Al2AsBi (space group I-42d, tetragonal)
functional: r2SCAN meta-GGA
lowest optical phonon at the zone centre (negative if imaginary): 61.85 cm⁻¹
mean lattice thermal conductivity at 300 K: 19.20 W/(m K)
lattice thermal conductivity across the c axis at 300 K: 19.96 W/(m K)
lattice thermal conductivity along the c axis at 300 K: 17.69 W/(m K)
mean lattice thermal conductivity at 300 K with a single isotope of each element: 19.20 W/(m K)

Cd2Hg5Te7 (space group R3m)
functional: PBE0
computed band gap: 0.70 eV

MgScPt (space group I4mm, tetragonal)
functional: optPBE-vdW
bulk modulus: 82 GPa

Mg2GeO4 (space group Imma)
functional: HSE06 hybrid DFT
formation energy: -2.41 eV per atom

Ti2CoAl3 (space group P4/mmm, tetragonal), same cell size and shape as Mn2CoAl3
functional: WC
density of states within about 0.2 eV of the Fermi level: 0.745 states/eV per atom

indium monoantimonide, at 2 GPa
functional: r2SCAN meta-GGA
lattice constant a: 6.466 Å
density: 5.812 g/cm³
mean distance to the nearest neighbour: 2.800 Å
shortest distance from In to its first shell of neighbours: 2.800 Å
longest distance from In to its first shell of neighbours: 2.800 Å
change in volume: -4.151 %
experimental value: InSb (zincblende, F-43m) at ambient pressure: a = 6.49 Å (298 K), density 5780 kg/m³ (298 K)

AgAu2TlTiS4 (space group P-42m, tetragonal)
functional: DFT (PBEsol)
mean electronic relative permittivity: 8.085
long-wavelength refractive index (mean over directions): 2.844

CsScSSe (space group R3m, rhombohedral)
functional: DFT (PBEsol)
elastic constant C33: 103.6 GPa
elastic constant C44: 25.04 GPa
Poisson's ratio (Hill average): 0.258
longitudinal speed of sound in a polycrystal: 4.261 km/s
transverse speed of sound in a polycrystal: 2.434 km/s
elastic Debye temperature: 269.9 K

NbW3 (space group Immm), at 4 GPa
functional: rev-vdW-DF2
volume: 16.1 Å³ per atom

VPd5 (space group Cmmm)
functional: DFT (PBEsol)
lowest optical phonon at the zone centre (negative if imaginary): 123.7 cm⁻¹

Sc3PtRh2Ga3 (space group P-62m)
functional: HSE06 hybrid DFT
remark: doubtful: it includes the strain energy of another functional's geometry
formation energy: -1.07 eV per atom

CdHg3Zn2S6 (space group P3m1, trigonal)
functional: HSE06 hybrid DFT
computed band gap: 1.21 eV

Sc2Bi3Sb3S12 (space group R3, rhombohedral)
functional: r2SCAN meta-GGA
static dielectric constant: 29.4

Y6P3Te2S (space group C2/m)
functional: optB88-vdW
density of states within about 0.4 eV of the Fermi level: 0.353 states/eV per atom
energy of mixing from Y2PTe and Y2PS in the R-3m structure: 30.57 meV/atom

MgGa2GeN4 (space group I-4, tetragonal)
functional: DFT (PBEsol)
lowest optical phonon at the zone centre (negative if imaginary): 199.7 cm⁻¹
mean electronic relative permittivity: 5.641
long-wavelength refractive index (mean over directions): 2.375

HfTiNi6 (space group P-6m2, hexagonal)
functional: DFT-LDA
remark: doubtful: the average over energy may be far from the value at the Fermi level itself, and can even change the other way
density of states within about 0.2 eV of the Fermi level: 0.310 states/eV per atom

In2ZrF6 (space group P-3m1, trigonal), -2.4% (0001) biaxial strain
functional: r2SCAN+rVV10
lowest optical phonon at the zone centre (negative if imaginary): -31.29 cm⁻¹

lithium gallium diselenide (space group I-42d, tetragonal)
functional: SevenNet-l3i5+D3(BJ) (machine-learned potential)
elastic constant C44: 23.02 GPa
highest zone-centre vibration of the computed cell: 354.1 cm⁻¹
Poisson's ratio (Hill average): 0.326
longitudinal speed of sound in a polycrystal: 3.712 km/s
transverse speed of sound in a polycrystal: 1.888 km/s
elastic Debye temperature: 222.3 K

BaSr2NiSi2O8 (space group P-3m1, trigonal)
functional: PBEsol+U
remark: doubtful
electron effective mass: 4.29 electron masses

KAgF6 (space group R-3m, rhombohedral)
functional: HSE06 hybrid DFT
computed smallest direct gap: 3.480 eV

WHfVO6 (space group P312)
functional: PET-OMat-S (machine-learned potential)
remark: not the ground state; without LO-TO splitting
highest zone-center phonon: 760 cm⁻¹

HgGa2Se2Te2 (space group C2, monoclinic)
functional: r2SCAN meta-GGA
volume: 29.5 Å³ per atom

RbCl2F (space group P4/mmm, tetragonal)
functional: DFT (PBEsol)
remark: doubtful: two programs disagree under PBEsol
static dielectric constant: 32.8

V2Pd5Pt (space group I4/mmm)
functional: DFT (PBEsol)
remark: not the ground state
volume: 14.2 Å³ per atom